At the DFT (r2SCAN) level, titanium molybdenum nitride (Ti₇MoN₈) in #225 shows a magnetic moment of 0.00 μ_B/atom. At the r2SCAN+rVV10 level, Cu2ZnSiS4 in Pc shows a magnetic moment of 0.00 μ_B/atom.